Computed values

PBE0-D3(BJ)//ωB97X-D3(BJ) run on F atom elimination upon electron attachment to isolated SnF4(NH3) yielding SnF3(NH3)⁻ as fragments held weakly together (remark: not checked against measurements) finished: Eth (thermochemical, 0 K) = 1.19 eV